First-principles data

α-cristobalite SiO<sub>2</sub>(101) with OSiMe3 and OH coverages of 2.4 and 2.4 nm⁻², O atom (in a molecule with no bond to the surface; bonded to S; one of 2 alike) of intact adsorbed MeSO3H, coverage 0.61 per nm²; r2SCAN+rVV10 (remark: one of several forms of this termination); bond length O-S 1.43 Å; height above the adsorbate-free surface's top heavy atom 0.4 Å